Calculations on an O atom (bonded to 2 In and 1 Ga; 2.99 Å from the defect) at interstitial H (charge -1; as a hydroxyl; nearest metals Ga at 2.3 Å, Zn at 2.6 Å, Ga at 2.7 Å, Ga at 3.0 Å and In at 3.6 Å) in low-density a-InGaZnO₄ (ρ = 5.24 g/cm³) with r2SCAN (remark: such values missed their lab check; a learned potential made the glass; metals trap two of the electrons, and in HSE06 such forms are almost never as stable as charge +1) yield an electric quadrupole coupling constant C_Q of the O-17 nucleus of 4.31 MHz and an asymmetry η_Q of the quadrupole coupling tensor of 0.86.